At the revPBE+D3(BJ) level, ilmenite-type LiAsO3 [No. 148] shows a calculated smallest valence-to-conduction band gap at the same k-point of 3.875 eV.
At the PW91 level, AuPt [No. 123] (remark: doubtful) shows a DOS near EF (about ±0.4 eV) of 0.829 states/eV per atom.
At the PBEsol+D3(BJ) level, the (100) surface of theta-Al2O3 [C2/m] (5.8 Å film) shows a valence band maximum below the vacuum level of 7.14 eV.
At the r²SCAN+D3(BJ) level, an isolated sheet of TiHf4Se10 [No. 12] (layer number N = 1) shows a cleaving energy of 0.35 J m-2.
According to GGA-PBEsol, the (111) surface of NiSi2 [Fm-3m] (6.2 Å film) has an average nearest-neighbor distance of 2.311 angstrom, a film thickness measured between the outermost atomic centers of 4.414 angstrom and a shortest interatomic contact of 2.309 angstrom.
At the PW91 level, Cd substituting for Al (Cd_Al) (next to 2 Cu and 5 Pt) in Al4CuPt3 [No. 146] (25% Cd-doped) (remark: doubtful: the average over energy may be far from the value at the Fermi level itself, and can even change the other way) shows a DOS near EF (about ±0.4 eV) of 0.240 states/eV per atom.
At the r²SCAN level, the (010) surface of HfTiVN3 [Imm2] (8.7 Å film) (remark: doubtful) shows a net magnetic moment μ of 0.24 μB per atom.
At the r²SCAN level, the (11-20) surface of In3P2As [P3m1] (4.2 Å film) shows an electron affinity (EA) of 3.49 eV.
At the GGA-PBE level, a (11-20)-oriented CuPt-ordered AlInP2 surface (d_slab = 8.1 Å) shows an electron affinity (EA) of 4.02 eV.
According to GGA-PBE, TiPrO3 [No. 167] has a volume per atom of 12.2 Å3/atom.
According to MACE-MPA-0 (machine-learned potential), a neutral missing Mo atom (v_Mo) (site 2 of 2) in MoNbN2 [No. 156] (vs. pure elements, 32 atoms/cell) has a defect formation energy of 0.96 eV.
At the GGA-PBEsol level, SnRb2BrCl5 [No. 107] shows an average ε∞ of 3.062 and a mean long-wavelength refractive index of 1.750.
According to WC, MnP-type NiGe (remark: doubtful: it includes the strain energy of another functional's geometry) has an E_f of -0.30 eV atom⁻¹.
At the GGA-PBEsol level, Si substituting for Al in MgAl2 [I41/amd] (under +1.5% of biaxial strain in the (001) plane, 1 in 16) shows a substitution energy E_sub of 0.03 eV.
According to GGA-PBEsol, a (1 0 1)-oriented Ru3Ta2Ti surface [No. 123] (d_slab = 8.7 Å) has a work function Φ of 4.14 eV.
At the GGA-PBEsol level, the (110) surface of rock-salt LaSe [Fm-3m] (17.0 Å film) shows a DOS near EF (about ±0.2 eV) of 0.690 states/eV per atom.
According to GGA-PBE, a (1 1 0)-oriented GaTa2Sc2As surface [No. 22] (d_slab = 6.8 Å) has a surface formation energy of 1.79 J m-2.
At the GGA-PBE level, Sn substituting for Hf (Sn_Hf) in HfN [No. 225] (sublattice concentration 1/16) shows a DOS near EF (about ±0.4 eV) of 0.294 states/eV per atom.
According to GGA-PBE, a (11-20)-oriented AlGaPSb surface [No. 156] (d_slab = 6.1 Å) has a calculated smallest valence-to-conduction band gap at the same k-point of 0.864 eV.
At the r²SCAN level, a neutral missing Ag atom (v_Ag) in AgCsF3 [No. 140] (vs. pure elements, 30 atoms/cell) shows a defect formation energy of 2.01 eV.
According to PBEsol+D3(BJ), Bi4AsTeSe3Br [No. 8] has a volume per atom of 28.5 Å3/atom.
At the GGA-PBE level, a (0 1 0)-oriented AlIn2Sc2N5 surface [No. 44] (d_slab = 4.6 Å) shows a valence band maximum below the vacuum level of 4.20 eV.
According to SevenNet-0 (machine-learned potential), neutral Sn on the Si site (Sn_Si) (site 2 of 2) in SnGeSi2O8 [No. 35] (vs. pure elements, 24 atoms/cell) has a defect formation energy of 3.79 eV.
At the GGA-PBE level, a (101) surface slab of MgLiN (roughly 12 Å in thickness, outermost Li sites occupied by Cu) shows an electron affinity (EA) of 2.24 eV.
According to GGA-PBE, a (10-10)-oriented BiGaInI surface [No. 186] (d_slab = 13.2 Å) has a surface formation energy of 0.13 J m-2.
At the PET-MAD-S 1.6 (machine-learned potential) level, CuAu-ordered Ga2SbAs [No. 115] shows a bulk modulus B0 of 56 GPa.
According to PET-OMat-S (machine-learned potential), AlZnMn2 [No. 123] (remark: without LO-TO splitting) has a highest optical phonon frequency at Γ of 311 1/cm.
According to GGA-PBEsol, a (1 0 0)-oriented Ni6Pt surface [No. 12] (d_slab = 10.0 Å) has a net magnetic moment μ of 0.62 μB per atom.
At the HSE level, GaAlIn6Te7S [No. 8] (remark: doubtful: it includes the strain energy of another functional's geometry) shows an alloy formation enthalpy from the Amm2 parent compounds In6Ga2Te7S and In6Al2Te7S of 0.334 meV/atom.
According to GGA-PBEsol, GaAl5N6 [No. 157] has an elastic constant C13 of 104.0 GPa, an elastic constant C33 of 369.1 GPa, an elastic constant C44 of 105.7 GPa, a νH of 0.256, an empirical-model Hv of 17.64 GPa and a longitudinal sound speed in the polycrystalline material of 9.729 km/s.
According to GGA-PBE, a neutral missing O atom (v_O) (site 2 of 6) in Zr3NbO8 [No. 25] (vs. pure elements, 24 atoms/cell) has a defect formation energy of 5.64 eV.
At the HSE level, the (001) surface of ZrTiO4 [P2/c] (12.7 Å film) shows a valence band maximum below the vacuum level of 7.08 eV.